Q: What does r2SCAN give for the point defect Ge_Tl in F6 Na1 Pd1 Tl2 (I4/mmm) (1 in every 6 substituted)?
A: The unit-cell parameter a is 6.322 angstrom, the unit cell dimension c is 8.306 angstrom and the per-atom volume change ΔV/V_0 is 4.751 %.

Q: What does r2SCAN give for Co1 Ge1 Li1 Zr1 (F-43m)?
A: The unit-cell parameter a is 6.010 angstrom.

Task: estimate the HSE06 result for the point defect Hf_Ca in fluorite CaF2 (1 in every 8 substituted).
Answer: unit-cell parameter a 5.455 angstrom, average distance from the impurity site to the 8 nearest atoms 2.347 angstrom and per-atom volume change ΔV/V_0 -0.712 %

Q: What does r2SCAN give for the point defect C_O in Mg1 O1 Y3 (C2/m) (1 in every 7 substituted)?
A: The unit-cell parameter a is 6.874 angstrom, the unit-cell parameter b is 6.874 angstrom, the unit cell dimension c is 4.861 angstrom, the average distance from the impurity site to the 6 nearest atoms is 2.424 angstrom and the per-atom volume change ΔV/V_0 is 1.588 %.

Q: What does r2SCAN give for GaAl4N5 (Cm)?
A: The unit-cell parameter a is 10.31 angstrom, the unit-cell parameter b is 3.108 angstrom and the unit cell dimension c is 7.616 angstrom.

Measurements on ZnSnSb2 (I-42d) find a = 6.273, c = 12.546 Å (chalcopyrite, 298 K).
Q: What does r2SCAN give for chalcopyrite ZnSnSb2 (remark: doubtful: the k-mesh, or the interpolation on it, may be too coarse)?
A: The unit-cell parameter a is 6.362 angstrom and the unit cell dimension c is 12.50 angstrom.

Q: What does r2SCAN give for the point defect Cd_In (next to 12 In) in ordered In0.875Al0.125 (Fm-3m) (1 in every 28 substituted)?
A: The unit-cell parameter a is 9.276 angstrom, the average distance from the impurity site to the 12 nearest atoms is 3.252 angstrom and the per-atom volume change ΔV/V_0 is -0.803 %.

Task: estimate the r2SCAN result for the point defect Sb_Se in Cu2 O5 Sc2 Se2 Sr3 (I4/mmm) (1 in every 4 substituted).
Answer: unit-cell parameter a 4.106 angstrom, unit cell dimension c 27.26 angstrom, average distance from the impurity site to the 4 nearest atoms 2.561 angstrom and per-atom volume change ΔV/V_0 2.511 %

Task: estimate the r2SCAN+D3(BJ) result for Br2 Ge1 La2 (P-3m1).
Answer: unit-cell parameter a 4.418 angstrom and unit cell dimension c 9.883 angstrom

Q: What does HSE06 give for H6 Li1 Na2 Rh1 (Fm-3m)?
A: The unit-cell parameter a is 7.207 angstrom, the mass density is 2.872 g/cm³, the mean nearest-neighbour distance is 1.863 angstrom and the minimum nearest-neighbour distance is 1.653 angstrom.

Task: estimate the r2SCAN result for the point defect O_C in ordered Nb2CSi0.5Ge0.5 (P-6m2) (1 in every 8 substituted).
Answer: unit-cell parameter a 3.262 angstrom, unit cell dimension c 12.29 angstrom, average distance from the impurity site to the 6 nearest atoms 2.255 angstrom and per-atom volume change ΔV/V_0 0.066 %

Q: What does HSE06 give for the point defect Hg_B (site 1 of 2) in B2 Cd2 O5 (P-1) (1 in every 8 substituted)?
A: The unit-cell parameter a is 3.491 angstrom, the unit-cell parameter b is 6.586 angstrom, the unit cell dimension c is 10.08 angstrom, the average distance from the impurity site to the 3 nearest atoms is 2.139 angstrom and the per-atom volume change ΔV/V_0 is 5.737 %.

Task: estimate the r2SCAN result for the point defect Sc_Hf (site 2 of 2) in As4 Hf3 Sr1 (P63/mmc) (1 in every 18 substituted).
Answer: unit-cell parameter a 3.908 angstrom, unit cell dimension c 26.59 angstrom, average distance from the impurity site to the 6 nearest atoms 2.737 angstrom and per-atom volume change ΔV/V_0 0.219 %

Q: What does r2SCAN give for Hf2AsP (R3m)?
A: The unit-cell parameter a is 3.677 angstrom, the unit cell dimension c is 19.22 angstrom, the mass density is 10.25 g/cm³, the mean nearest-neighbour distance is 2.608 angstrom and the minimum nearest-neighbour distance is 2.555 angstrom.

Q: What does r2SCAN give for Se substituting for As (site 4 of 4) in In2Ga3AlAs6 (Pmm2) (1 in 12)?
A: The unit-cell parameter a is 4.115 angstrom, the unit-cell parameter b is 12.48 angstrom, the unit cell dimension c is 5.842 angstrom, the average distance from the impurity site to the 4 nearest atoms is 2.649 angstrom and the per-atom volume change ΔV/V_0 is 1.716 %.

Task: estimate the r2SCAN result for In substituting for Ag in LaAg2Al2 (I4/mmm) (10% In).
Answer: unit-cell parameter a 4.511 angstrom, unit cell dimension c 10.66 angstrom, average distance from the impurity site to the 4 nearest atoms 2.755 angstrom and per-atom volume change ΔV/V_0 0.882 %

Task: estimate the r2SCAN result for the point defect Cd_In (next to 4 As) in Al1 As3 In4 N2 (Cm) (1 in every 12 substituted).
Answer: unit-cell parameter a 6.745 angstrom, unit-cell parameter b 3.894 angstrom, unit cell dimension c 16.55 angstrom, average distance from the impurity site to the 4 nearest atoms 2.566 angstrom and per-atom volume change ΔV/V_0 -0.776 %

Task: estimate the r2SCAN result for Al2 C4 Mo3 Ta3 (P-3m1).
Answer: unit-cell parameter a 3.070 angstrom and unit cell dimension c 18.82 angstrom

Q: What does r2SCAN give for Co1 Fe5 Ni4 (P4/mmm)?
A: The unit-cell parameter a is 2.511 angstrom, the unit cell dimension c is 17.77 angstrom, the mass density is 8.495 g/cm³, the mean nearest-neighbour distance is 2.504 angstrom and the minimum nearest-neighbour distance is 2.500 angstrom.

Task: estimate the HSE06 result for the point defect Sn_Zn in cubic ZnS (1 in every 16 substituted).
Answer: unit-cell parameter a 5.489 angstrom, average distance from the impurity site to the 4 nearest atoms 2.722 angstrom and per-atom volume change ΔV/V_0 3.556 %

Q: What does HSE06 give for the point defect As_S in Ba1 Co1 O1 S1 (P21/m) (1 in every 8 substituted)?
A: The unit-cell parameter a is 4.009 angstrom, the unit-cell parameter b is 6.101 angstrom, the unit cell dimension c is 6.728 angstrom, the average distance from the impurity site to the 2 nearest atoms is 2.422 angstrom and the per-atom volume change ΔV/V_0 is 0.803 %.

Task: estimate the r2SCAN result for Pb3Sn3S4Se2 (P-1).
Answer: unit-cell parameter a 4.215 angstrom, unit-cell parameter b 8.444 angstrom and unit cell dimension c 9.438 angstrom

Q: What does r2SCAN give for Al1 As1 C2 Nb4 (P-6m2)?
A: The unit-cell parameter a is 3.230 angstrom, the unit cell dimension c is 12.86 angstrom, the mass density is 7.113 g/cm³, the mean nearest-neighbour distance is 2.342 angstrom and the minimum nearest-neighbour distance is 2.193 angstrom.

Task: estimate the r2SCAN+rVV10 result for the point defect I_Se (site 2 of 2) in Pt3 Se4 (R-3m) (1 in every 16 substituted).
Answer: unit-cell parameter a 3.756 angstrom, unit cell dimension c 35.21 angstrom, average distance from the impurity site to the 3 nearest atoms 2.641 angstrom and per-atom volume change ΔV/V_0 2.501 %

Q: What does r2SCAN give for Ga2 In3 N8 Y3 (Pm)?
A: The unit-cell parameter a is 6.120 angstrom, the unit-cell parameter b is 3.569 angstrom and the unit cell dimension c is 11.37 angstrom.

Task: estimate the r2SCAN+D3(BJ) result for ordered In0.875Ga0.125Se0.625S0.375 (P3m1).
Answer: unit-cell parameter a 3.927 angstrom and unit cell dimension c 33.28 angstrom

Task: estimate the r2SCAN result for Ag1 Cu5 P1 (P4/mmm).
Answer: unit-cell parameter a 3.857 angstrom and unit cell dimension c 6.205 angstrom

Q: What does r2SCAN give for the point defect As_O (4-fold site) in K1 O8 P2 Sb1 (R-3) (1 in every 32 substituted)?
A: The unit-cell parameter a is 4.821 angstrom, the unit cell dimension c is 26.48 angstrom, the d_avg (doped site to nearest atom) is 2.168 angstrom and the per-atom volume change ΔV/V_0 is 5.732 %.

Q: What does r2SCAN give for Pd6 Pt2 V1 (Fmmm)?
A: The unit-cell parameter a is 3.867 angstrom, the unit-cell parameter b is 11.68 angstrom, the unit cell dimension c is 11.72 angstrom, the mass density is 13.55 g/cm³, the mean nearest-neighbour distance is 2.693 angstrom and the minimum nearest-neighbour distance is 2.670 angstrom.

Q: What does r2SCAN give for ordered Ga0.25Al0.75Sb (Pm)?
A: The unit-cell parameter a is 7.168 angstrom, the unit-cell parameter b is 4.346 angstrom and the unit cell dimension c is 7.528 angstrom.

Q: What does r2SCAN give for the point defect I_Se (next to 3 Cu and 1 Hf) in Cu2 Hf1 Se2 Te1 (P-1) (1 in every 8 substituted)?
A: The unit-cell parameter a is 3.952 angstrom, the unit-cell parameter b is 7.259 angstrom, the unit cell dimension c is 10.08 angstrom, the average distance from the impurity site to the 4 nearest atoms is 2.745 angstrom and the per-atom volume change ΔV/V_0 is 0.938 %.

Q: What does HSE06 give for ordered Hg0.4Zn0.6S0.8Se0.2 (I-4m2)?
A: The unit-cell parameter a is 3.997 angstrom and the unit cell dimension c is 28.60 angstrom.